{"formula": "gaseous C2F5I", "case": "name: pentafluoroiodoethane", "xc": "B2GP-PLYP-D3(BJ)//ωB97X-D3(BJ)", "vertical ionisation energy (VIE) [eV]": 10.41, "adiabatic IE [eV]": 10.14}
{"formula": "gaseous GaH3(AsH3)", "case": "name: (arsine)trihydridogallium", "xc": "r2SCAN-D4//ωB97X-D3(BJ)", "remark": "not checked against measurements", "vertical ionisation energy (VIE) [eV]": 9.98, "adiabatic IE [eV]": 9.02, "adiabatic electron affinity for forming the anion as weakly bound fragments [eV]": 0.70, "VDE of the anion (dissociated into weakly bound fragments) [eV]": 2.56}
{"formula": "gaseous SiHF2Br", "case": "name: bromodifluorosilane", "xc": "PBE0-D3(BJ)//ωB97X-D3(BJ)", "vertical ionisation energy (VIE) [eV]": 11.62, "adiabatic IE [eV]": 11.13}
{"formula": "gaseous GeHI3", "case": "name: triiodogermane", "xc": "PBE0-D3(BJ)//ωB97X-D3(BJ)", "vertical ionisation energy (VIE) [eV]": 9.14}